DFT results

When a surface Mo atom (bonded to 10 Mo, and to Cl of the adsorbate; level with the adsorbate-free surface's top heavy atom; one of 6 alike) beside reacted SiHCl3 (split into SiH (on Mo) and 3 × Cl (on Mo)) on bare Mo(110) (coverage 0.89 per nm²) is calculated with RPBE ΔSCF on r²SCAN+rVV10 geometries (remark: its lab check passed, but had no case like this; other products may be lower), the core-level Mo 3d5/2 binding energy (from the Fermi level, calibrated to one measured line) is 227.71 eV and the core-level Mo 3d5/2 binding-energy shift (relative to the substrate's own line) is -0.19 eV.